Task: estimate the DFT (r2SCAN) result for Pd substituting for Mg in wurtzite MgTe (space group P63mc) (1 in 36).
Answer: total spin magnetic moment of the cell 2 Bohr magnetons and highest spin moment of any atom 0.776 Bohr magnetons

Q: What does DFT (r2SCAN) give for a neutral H interstitial in InGaBP3 (space group Cm) (36-atom cell)?
A: The total spin magnetic moment of the cell is 1 Bohr magnetons and the highest spin moment of any atom is 0.291 Bohr magnetons.

Task: estimate the DFT (r2SCAN) result for a neutral native antimony interstitial in In7AlAs3Sb5 (space group #156) (48-atom supercell) (remark: doubtful).
Answer: total spin magnetic moment of the cell 0.471 Bohr magnetons and highest spin moment of any atom 0.091 Bohr magnetons

Q: What does rVV10 give for antimony replacing tungsten in WMo3Se8 (space group #187) (1 out of 4)?
A: The total spin magnetic moment of the cell is 0.999 Bohr magnetons and the highest spin moment of any atom is 0.189 Bohr magnetons.

Task: estimate the r²SCAN+rVV10 result for a neutral fluorine vacancy (site 2 of 3) in BaSn2F5I (space group #51) (36-atom supercell).
Answer: total spin magnetic moment of the cell 1 Bohr magnetons and highest spin moment of any atom 0.052 Bohr magnetons

Task: estimate the MGGAC result for gold replacing niobium in lithium niobite (space group #194) (1 out of 8).
Answer: total spin magnetic moment of the cell 1.999 Bohr magnetons and highest spin moment of any atom 0.344 Bohr magnetons

Task: estimate the DFT (r2SCAN) result for arsenic replacing sulfur (site 2 of 6) in Mg3Cd4S6Se (space group #8) (1 out of 12).
Answer: total spin magnetic moment of the cell 1 Bohr magnetons and highest spin moment of any atom 0.438 Bohr magnetons

Q: What does DFT (r2SCAN) give for C substituting for O (3-fold site) in M-YTaO4 (space group C2/c) (3.12% C)?
A: The total spin magnetic moment of the cell is 2 Bohr magnetons and the highest spin moment of any atom is 1.033 Bohr magnetons.